Calculated properties

When UFe2In in Fm-3m, No. 225 is calculated with r²SCAN+SOC (remark: doubtful), the net magnetic moment is 0.39 μB per atom.
When Ag2MnF6 in C2/m, No. 12 is calculated with vdW-DF-C09, the net magnetic moment is 0.33 μB per atom.
When ZnMoF6 in R-3 is calculated with DFT-r2SCAN, the net magnetic moment is 0.25 μB per atom.
We ran DFT-HSE06 on K2Mn2STeSe in Cm, No. 8 and found that its net magnetic moment is 1.43 μB per atom.